Computed values

cubic ZnS(110) on top of YScO3(100) by r2SCAN+rVV10 -> work of separation W_sep 1.25 J/m^2, shortest nearest-neighbor distance across the interface 1.98 Å, interface dipole 1.35 eV
tetragonal Th3GeO4 (#123) by DFT (PBEsol) -> magnetic moment 0.00 μB per atom
F-43m GaAs(100) on I-42m Cu2CdGeSe4(001) by r2SCAN+rVV10 with HSE06 band edges -> valence band step from Cu2CdGeSe4 to GaAs 0.957 eV, conduction band step from Cu2CdGeSe4 to GaAs 1.43 eV
NaBr(100)/Ba3In2O6(001) interface by r2SCAN+rVV10 with HSE06 band edges -> valence band step from Ba3In2O6 to NaBr -0.228 eV, conduction band step from Ba3In2O6 to NaBr 2.99 eV
1L-In2Se3-tet/1L-HfSSe by r2SCAN+rVV10 -> interlayer binding energy per unit area 13.0 meV/Å², interlayer separation 3.48 Å, interface dipole -0.0774 eV
GdSi2 on Si(001) by r2SCAN with HSE06 band edges (remark: 4f levels left out) -> Schottky barrier to the conduction band 0.431 eV, Schottky barrier to the valence band 0.688 eV; vs observed: GdSi2 on Si: Schottky barrier for electrons 0.38 eV (n-type), Schottky barrier for holes 0.71 eV (p-type)
NaCl(110) on top of KHoS2(10-14), fit 2 by r2SCAN+rVV10 -> work of separation W_sep 0.514 J/m^2, shortest nearest-neighbor distance across the interface 2.77 Å, interface dipole -0.0467 eV
film of Ti(10-10) on BaZrO3(100) by r2SCAN+rVV10 with HSE06 band edges (remark: this method failed a lab check: a barrier's change between two metals on one substrate) -> Schottky barrier to the conduction band 1.13 eV, Schottky barrier to the valence band 3.55 eV
KI(110) on top of SrCuAs(10-12), fit 2 by r2SCAN+rVV10 -> work of separation W_sep 0.468 J/m^2, shortest nearest-neighbor distance across the interface 2.78 Å, interface dipole -1.00 eV
GaF3(0001) on top of rhombohedral Ga2O3(0001), fit 2 by r2SCAN+rVV10 -> work of separation W_sep 1.78 J/m^2, shortest nearest-neighbor distance across the interface 1.93 Å, interface dipole 2.26 eV
film of NbAu2(10-10) on CaO(100), fit 2 by r2SCAN+rVV10 with HSE06 band edges (remark: this method failed a lab check: a barrier's change between two metals on one substrate) -> Schottky barrier to the conduction band 1.24 eV, Schottky barrier to the valence band 4.08 eV
tetragonal CdIn2GeN4 (#121) by DFT (r2SCAN) -> computed band gap 0.45 eV
ZnF2(100) on top of CuBSe2(101) by r2SCAN+rVV10 -> work of separation W_sep 0.434 J/m^2, shortest nearest-neighbor distance across the interface 2.04 Å, interface dipole 0.800 eV
LaZn5(0001) on top of ZnF2(101) by r2SCAN+rVV10 -> shortest nearest-neighbor distance across the interface 2.36 Å, interface dipole -1.19 eV
RbCl(100)/Ag2SiS3(001) interface by r2SCAN+rVV10 with HSE06 band edges -> valence band step from Ag2SiS3 to RbCl -1.65 eV, conduction band step from Ag2SiS3 to RbCl 2.14 eV
1L-MoTeS/1L-WSSe by r2SCAN+rVV10 -> interlayer binding energy per unit area 18.0 meV/Å², interlayer separation 3.44 Å, interface dipole 0.124 eV
CaO(100) on top of BaMgF4(010) by r2SCAN+rVV10 -> work of separation W_sep 0.520 J/m^2, shortest nearest-neighbor distance across the interface 2.37 Å, interface dipole -0.273 eV
NaF(100) on top of KCl(100) by r2SCAN+rVV10 -> work of separation W_sep 0.228 J/m^2, shortest nearest-neighbor distance across the interface 2.78 Å, interface dipole -0.724 eV
amorphous SiO2/HfO2 interface modified by an oxide layer of 75 at.% Na and 25 at.% Ba on a cation basis by DFT (r2SCAN) (remark: a learned potential made the glass) -> added thickness 2.00 Å, excess energy per cation over the crystalline oxide -1.28 eV
La2Hf2O7(110) on top of BaSrTi2O6(100) [perovskite (110)] by r2SCAN+rVV10 -> work of separation W_sep 1.09 J/m^2, shortest nearest-neighbor distance across the interface 1.84 Å, interface dipole -0.130 eV
PbZr0.25Ti0.75O3/KNbO3 on a (001) Ba0.5Pb0.5TiO3 substrate by a dielectric-dependent hybrid + spin-orbit coupling -> valence band step from KNbO3 to PbZr0.25Ti0.75O3 0.864 eV, computed band gap Eg of PbZr0.25Ti0.75O3 2.49 eV, computed band gap Eg of KNbO3 2.93 eV
ZrSiO4(110)/LaOBr(001) interface by r2SCAN+rVV10 with HSE06 band edges -> valence band step from LaOBr to ZrSiO4 -1.65 eV, conduction band step from LaOBr to ZrSiO4 -0.183 eV
Pd2Si(0001) on top of MgO2H2(0001) by r2SCAN+rVV10 -> shortest nearest-neighbor distance across the interface 2.56 Å, interface dipole 1.30 eV
Zn0.5Cd0.5Se/Zn0.5Mg0.5Se on InP(001) by HSE06 + spin-orbit coupling -> conduction band step from Zn0.5Cd0.5Se to Zn0.5Mg0.5Se 0.655 eV, valence band step from Zn0.5Mg0.5Se to Zn0.5Cd0.5Se 0.358 eV, computed band gap Eg of Zn0.5Cd0.5Se 1.75 eV, computed band gap Eg of Zn0.5Mg0.5Se 2.76 eV
film of Pd3Sn(111) on BAs(111)B, fit 2 by r2SCAN+rVV10 with HSE06 band edges (remark: this method failed a lab check: a barrier's change between two metals on one substrate) -> Schottky barrier to the conduction band 1.49 eV, Schottky barrier to the valence band 0.268 eV
Mg(0001)–ML HfS2 interface by r2SCAN+rVV10 with HSE06 band edges (remark: this method failed a lab check: a barrier's change between two contacts, against spectra) -> Schottky barrier to the conduction band 0.252 eV, Schottky barrier to the valence band 1.80 eV
Ti(10-10) on top of Rb2ZnCl4(011) by r2SCAN+rVV10 -> shortest nearest-neighbor distance across the interface 2.46 Å, interface dipole 0.655 eV
NaBr(100) on top of ZnRh2O4(100) by r2SCAN+rVV10 -> work of separation W_sep 1.02 J/m^2, shortest nearest-neighbor distance across the interface 2.22 Å, interface dipole -1.09 eV
monolayer MoSe2 on Hf(10-10) by r2SCAN+rVV10 -> unrelaxed W_sep 1.77 J/m^2, interface distance d 2.17 Å, work function Φ of the contact 3.94 eV, change in E_vac after adding the 2D layer 0.538 eV
film of AuSn(10-10) on WS2(0001) by r2SCAN+rVV10 with HSE06 band edges (remark: this method failed a lab check: a barrier's change between two metals on one substrate) -> Schottky barrier to the conduction band 0.542 eV, Schottky barrier to the valence band 0.962 eV
L12 ZrAl3 (Pm-3m) by DFT (r2SCAN) -> elastic shear modulus 73 GPa, elastic modulus 180 GPa; vs observed: ZrAl3 (phase not stated): Young's modulus 196 GPa (phase of the measured sample not explicitly stated)
Si0.34375Ge0.65625/Si0.90625Ge0.09375 on a (001) Si0.625Ge0.375 substrate by HSE06 + spin-orbit coupling -> conduction band step from Si0.34375Ge0.65625 to Si0.90625Ge0.09375 -0.399 eV, valence band step from Si0.90625Ge0.09375 to Si0.34375Ge0.65625 0.451 eV, computed band gap Eg of Si0.34375Ge0.65625 0.851 eV, computed band gap Eg of Si0.90625Ge0.09375 0.902 eV